Computed values

| Compound | Space group | Case | Functional | Result |
|---|---|---|---|---|
| (11-20) trigonal lithium niobate surface | - | slab thickness = 5.1 Å | HSE06@PBE | IP 7.51 eV |
| Y3C2I | P-3m1 | neutral iodine-site vacancy, supercell size: 24 atoms, reference: pure elements | PBE | formation energy 2.71 eV |
| (100) NiPtGeSi surface | Pmn2_1 | slab thickness = 7.1 Å | PBE | work function 4.71 eV |
| LuF3 (lutetium fluoride) | P-3c1 | (0001) face, slab thickness = 3.4 Å | PBE | mean nearest-neighbour distance 2.260 Å; slab thickness d between the centres of the outermost atoms 2.212 Å; closest atom–atom distance 2.209 Å |